Simulation summary

| formula | method | C-H separation at the saddle point for the dissociating bond [Å] | forming H-O bond distance at the TS [Å] | modulus of the imaginary harmonic frequency of the transition structure on a rigid slab [cm-1] | Q_ads^TS (Bader, net) [e] | ΔE_ZPE‡ for the forward reaction [eV] |
|---|---|---|---|---|---|---|
| reaction CH2C(CH)CH2O* + O* → CH2C(C)CH2O* + OH* on the Ru(10-15) surface | rev-vdW-DF2 | 1.34 | 1.30 | 1452 | -1.72 | -0.11 |